PBEsol ΔSCF on r2SCAN+rVV10 geometries run on β-Si3N4 (0001) facet functionalized with NH2 at 6.0/nm² and NH at 6.0/nm², Ta atom (in Cl4Ta; bonded to 4 Cl, and to N of the surface) of the adsorbed product of the step N-H* + TaCl5 → N-TaCl4* + HCl, coverage 0.67 × 10¹⁴ cm⁻² (remark: its lab check passed, but had no case like this; its calibration, in a metal, may not carry over; the product may have lower forms; less sure for a transition metal in a compound) finished: EB(Ta 4f7/2) (adsorbate-free surface E_vac = 0, calibrated to one experimental line) = 28.87 eV
RPBE ΔSCF on r2SCAN+rVV10 geometries run on bare cubic TaN(100), distorted, surface Ta atom (bonded to 5 N, and to 2 N of the adsorbate; 0.5 Å below the adsorbate-free surface's top heavy atom) beside intact adsorbed N2, coverage 0.65 per nm² (remark: its lab check passed, but had no case like this; the thin slab distorts; the surface is metastable, as it has a lower form; the slab is probably too thin, so it may be 0.4 eV off; its calibration, in a metal, may not carry over) finished: BE(Ta 4f7/2) relative to the Fermi edge with single-line experimental calibration = 23.85 eV
PBEsol ΔSCF on r2SCAN+rVV10 geometries run on bare Ta(110) surface, surface Ta atom (bonded to 10 Ta, and to O of the adsorbate; 0.1 Å above the adsorbate-free surface's top heavy atom; Ta-Ta 2.85 to 3.39 Å, Ta-adsorbate O 2.09 Å) beside intact adsorbed hexafluoroacetylacetone (enol), coverage 0.81 × 10¹⁴ cm⁻² (remark: its lab check passed, but had no case like this) finished: BE(Ta 4f7/2) relative to the Fermi edge with single-line experimental calibration = 22.45 eV, ΔBE(Ta 4f7/2) vs. the substrate peak = 0.88 eV
r2SCAN ΔSCF on r2SCAN+rVV10 geometries run on a-Ta2O5 (4.7 OH/nm²), surface Ta atom (bonded to 5 O, and to Cl of the adsorbate; 1.9 Å below the adsorbate-free surface's top heavy atom) beside reacted HCl (split into Cl (on Ta) and H (on O)), coverage 0.79 × 10¹⁴ cm⁻² (remark: its lab check passed, but had no case like this; one small patch, and a learned potential made the glass; the surface is metastable, as it has a lower form; its calibration, in a metal, may not carry over; other products may be lower; less sure for a transition metal in a compound) finished: EB(Ta 4f7/2) (adsorbate-free surface E_vac = 0, calibrated to one experimental line) = 31.12 eV